Simulation summary

DFT (r2SCAN) gives Bi2WO6 (space group #64) a unit cell dimension a of 5.390 Å, a b-axis length of 16.77 Å, a c-axis length of 5.396 Å, a ρ_calc of 9.504 g/cm³ and an average nearest-neighbor distance of 2.049 Å. When Bi2WO6 (Pca21) is measured, the density is 9.5 g/cm³.

PBE+D3(BJ) gives NaAgCl2 (space group #166) a cell volume per atom of 21.5 Å^3/atom.

PBE+D3(BJ) predicts that In4SeS3 (space group #1) (-0.75% biaxial strain in the (001) plane) has a hole effective mass (harmonic mean over directions) of 0.294 m_0, a strain energy Es of 0.562 meV/atom and an average in-plane normal stress (+ tensile, − compressive) of -0.456 GPa.

DFT (PBE) gives HfNbCN (space group R3m) (-3% uniaxial strain along [1-100]) a near-Fermi-level density of states (DOS, window half-width ≈ 0.2 eV) of 0.326 states/eV per atom, a mean Fermi velocity ⟨vF⟩ of 6.592 10⁵ m/s, a strain energy Es of 14.30 meV/atom and a uniaxial stress σ (positive in tension) of -13.27 GPa.

DFT (PBE) predicts that a sheet of BiSbSeTe2 (remark: doubtful) has a hole effective mass (harmonic mean over directions) of 0.657 m_0.

DFT (PBEsol) predicts that Li4AsH (space group #88) has a cell volume per atom of 14.8 Å^3/atom.

DFT (PBEsol) gives MgMn2Se3 (space group #63) (remark: doubtful: it includes the strain energy of another functional's geometry) an E_form of -0.67 eV per atom.

DFT (PBEsol) gives Ca3LaTaAl3O12 (space group #38) (on the lattice of Sr3LaTaAl3O12) an average nearest-neighbor distance of 2.026 Å and an average nearest-neighbor distance at the 12-coordinate Ca site of 2.739 Å.

PBE+D3(BJ) predicts that MgCdZnSe3 (space group #156) has an average electron effective mass of 0.11 m_0.

SevenNet-0 (machine-learned potential) predicts that Hg5Se2Te3 (space group C2) (-1.5% biaxial strain in the (001) plane) has a strain energy Es of 1.455 meV/atom and an average in-plane normal stress (+ tensile, − compressive) of -0.448 GPa.

DFT (PBE) gives RhMoAl2 (space group #123) an E_form of -0.50 eV per atom.

DFT (PBEsol) predicts that YAlO3 (space group R32) (-3% uniaxial strain along [0001]) (remark: doubtful) has a hole effective mass (harmonic mean over directions) of 1.709 m_0.

PET-OMAD-S (machine-learned potential) predicts that Ru2CTe (space group #31) (-1.6% biaxial strain in the (001) plane) has a strain energy Es of 4.757 meV/atom and an average in-plane normal stress (+ tensile, − compressive) of -2.814 GPa.

DFT (PBE) gives a free-standing 2D crystal of B2PN (+0.8% uniaxial strain along a shortest lattice vector) a hole effective mass (harmonic mean over directions) of 0.314 m_0, a strain energy Es of 1.054 meV/atom and a uniaxial stress (tension positive) of 1.290 N/m.

DFT (PBE) gives SnGeSi2O8 (space group #5) (+3% biaxial strain in the (001) plane, other dimensions held) a strain energy Es of 3.774 meV/atom and an average in-plane normal stress (+ tensile, − compressive) of 1.211 GPa.

LAK gives a free-standing 2D crystal of Sb2SeTe2 (+3% biaxial strain in its plane) a calculated lowest direct bandgap of 0.894 eV.